DFT results

amorphous HfO2 with 6.7 OH per nm², surface Hf atom (bonded to 6 O and H; 3.3 Å below the adsorbate-free surface's top heavy atom) beside intact adsorbed SiHMe3, coverage 0.84 per nm² by PBEsol ΔSCF on r²SCAN+rVV10 geometries (remark: its lab check passed, but had no case like this; one small patch, and a learned potential made the glass; its calibration, in a metal, may not carry over; less sure for a transition metal in a compound) => core-level Hf 4f7/2 binding energy (from the vacuum level of the adsorbate-free surface, calibrated to one measured line) 20.37 eV